First-principles data

1. wolfram [Im3̄m, cubic], atomic nitrogen adsorbed on the (110) surface, surface: vicinal (5 4 1̄) (no reconstruction), step-edge direction: [11̄1], terrace width: 11.6 Å, coverage: 1 N per 8.2 Å of step, adsorption site: step, coordination: 1 W (step edge) + 2 W (terrace): PBEsol (remark: not checked against measurements; on a coarse k-mesh; may be a saddle) energy above the most favorable binding site at the step 0.17 eV